Simulation summary

Ir2 O8 Ti1 W1 (Immm), neutral O vacancy (V_O) (next to 2 Ir and 1 Ti), pure-element reservoirs, 24-atom supercell
functional: r2SCAN
defect formation energy: 3.90 eV

Li2 Nb1 O6 Ta1 (R3)
functional: revPBE
ΔE_f: -2.59 eV atom⁻¹

Hf4TiC2N3 (Cm), Ta substituting for Hf (site 2 of 4), 1 in 12
functional: PBEsol
energy of substitution: 0.44 eV

Ga1 N3 Sc2(10-10) (P-3m1), 8.2 Å thick
functional: LDA
remark: doubtful: it includes the strain energy of another functional's geometry
E_surf: 2.93 J m-2

Co2NiSi6 (Immm), (100) surface, 5.7 Å film
functional: PBEsol
E_surf: 1.90 J m-2

SnPbS2 (P4/mmm), (110) surface, 11.8 Å film
functional: LAK
calculated lowest direct bandgap: 1.526 eV

Cd1 F1 Sb1 Sr1(100) (P4/nmm), 8.9 Å thick
functional: PBEsol
E_vac − E_VBM: 3.08 eV

MoAs2 (C2/m), (100) surface, 15.8 Å film
functional: r2SCAN
electronic density of states near the Fermi level (within about 0.2 eV): 0.472 states/eV per atom

O4 S1 Te3 Zr4 (R3)
functional: PBE
incompressibility: 111 GPa

ZrSn3Se8 (P-3m1)
functional: HSE06
calculated largest spacing between adjacent energy levels near the Fermi level: 0.652 eV
calculated E_gap (HOMO-LUMO): 0.652 eV

TaMoN2 (P-3m1)
functional: PBE+rVV10L
electronic density of states near the Fermi level (within about 0.2 eV): 0.401 states/eV per atom
mean Fermi velocity ⟨v_F⟩: 6.029 10⁵ m/s

Mo1 S2 Se2 Ta1, 2D sheet
functional: PBEsol
calculated energy band gap: 0.00 eV

SrBaNb2O6 (P4/mmm), F substituting for O (site 2 of 2), 8.33% F
functional: LDA
electronic density of states near the Fermi level (within about 0.4 eV): 0.254 states/eV per atom

Hf1 Se1 Te1 (P3m1), neutral Se vacancy (V_Se) (site 3 of 3), 36-atom supercell
functional: PBE+D3(BJ)
avg. 1NN radial relaxation around the defect (+ outward, − inward): 0.039 Å
largest atomic shift in the host crystal: 0.040 Å

As1 Na1(100) (P2₁2₁2₁), 14.8 Å thick
functional: HSE03
remark: doubtful: the gap is so narrow that the bands may be crossed or inverted
calculated energy band gap: 0.09 eV

BiSbSeTe2 (R3m), sheet, 1 layer
functional: PBEsol+D3
cleavage energy: 0.53 J m-2

wurtzite boron nitride, substitutional Ti impurity at the B site (Ti_B), substitution level 1/24
functional: WC
maximum site-projected spin moment: 0.536 Bohr magnetons

Co1 Ir4 Ni1 Pt2 Si8 (Cm)
functional: SevenNet-l3i5 (machine-learned potential)
atomic volume: 14.2 A^3/atom

Ag1 Au1 (R-3m)
functional: PET-OMat-S (machine-learned potential)
ΔE_f: -0.05 eV atom⁻¹
expt.: Ag0.5Au0.5 (alloy, Fm-3m): formation enthalpy = -0.95 kcal/mol (solid solution)

Al2 Nb1 O8 Ta1 (Cm)
functional: PBE
highest zone-center phonon frequency of the computed cell: 950.8 cm^-1

VOCl, neutral V vacancy in a sheet, 24-atom cell
functional: PBEsol
thickness excluding van der Waals radii: 4.995 Å
avg. 1NN radial relaxation around the defect (+ outward, − inward): 0.169 Å
largest atomic shift in the host crystal: 0.220 Å

Hf1 N3 Zr2(10-10) (P-3m1), 11.1 Å thick
functional: PBEsol
E_surf: 2.79 J m-2

In4Ga2P3As3 (Cm)
functional: PBE0@PBE
calculated largest spacing between adjacent energy levels near the Fermi level: 1.647 eV
calculated E_gap (HOMO-LUMO): 1.647 eV

C5 Si4 Sn1 (P3m1)
functional: HSE03
calculated largest spacing between adjacent energy levels near the Fermi level: 1.152 eV
calculated E_gap (HOMO-LUMO): 1.152 eV